Computed values

orthorhombic Ba2AuSn3 (Fmmm), antimony replacing tin (site 1 of 2), 1/12 substitution | vdW-DF2 | density of states within about 0.4 eV of the Fermi level: 0.406 states/eV per atom
triclinic AlCo7Si8 (P1), close dopant pair | PET-OMat-S (machine-learned potential) | interaction energy of the pair (negative for attraction): 0.285 eV
tetragonal Ir3PtGa4(110) surface (P4/mmm), 6.2 Å thick layer | HSE (remark: doubtful: it includes the strain energy of another functional's geometry) | surface energy: 1.8 J/m2
monoclinic ordered Ba2Al0.5In0.5SnAs (Pm) | GGA-PBEsol | transverse speed of sound in a polycrystal: 1.679 km/s | elastic Debye temperature: 168.9 K
NaCl-type SnSe, cobalt replacing tin, 1/16 substitution | PBEsol+SOC (remark: doubtful: the moment doesn't fit the electron count, so bands are partly filled on this k-mesh) | net spin moment of the cell: 2.624 μB | largest spin moment on one atom: 2.003 μB | largest orbital moment on one atom, in size: 0.197 μB
tetragonal Ta3B2 (P4/mbm), zirconium replacing tantalum (12-fold site), 1/24 substitution | vdW-DF3-opt1 (remark: doubtful: the average over energy may be far from the value at the Fermi level itself, and can even change the other way) | density of states within about 0.4 eV of the Fermi level: 0.320 states/eV per atom
cubic ordered Li2Te0.25S0.75 (Pm-3m) | PET-OMat-S (machine-learned potential) | volume: 17 Å³/atom
trigonal In2AlP3 (P3m1) | LDA | theoretical widest gap near the Fermi level: 0.932 eV | theoretical gap between filled and empty levels: 0.932 eV
trigonal Pd2Te3 (P-3m1) | HSE | density of states within about 0.2 eV of the Fermi level: 0.469 states/eV per atom
BaPt2Cu3 (P6/mmm) | SG4 | volume: 17 Å³/atom
WCr2 (P63/mmc), (10-10) surface, 12.4 Å film | r²SCAN+rVV10 | density of states within about 0.2 eV of the Fermi level: 1.103 states/eV per atom
rhombohedral GaAl2BAs4 (R3m), silicon replacing gallium, 1/4 substitution | r²SCAN+D3(BJ) (remark: doubtful: it includes the strain energy of another functional's geometry) | substitution energy: 1.4 eV
tetragonal Ni6SnTeSe (I4mm) | GGA-PBEsol | density of states within about 0.2 eV of the Fermi level: 0.667 states/eV per atom | shear modulus (Hill average): 55.54 GPa | Young's modulus (Hill average): 146.9 GPa | elastic constant C11: 206.4 GPa | elastic constant C12: 103.3 GPa | elastic constant C13: 108.2 GPa
NiAu2In (I4/mmm), (100) surface, 6.1 Å film | BEEF-vdW | theoretical band gap: 0.0 eV
tetragonal Y2ZnIn(110) surface (P4/mmm), 12.7 Å thick layer | GGA-PBEsol | work function: 3.7 eV
monoclinic ordered Mg0.25Hg0.25Zn0.5Se0.25S0.75 (Cm) | GGA-PBEsol | theoretical band gap: 1.2 eV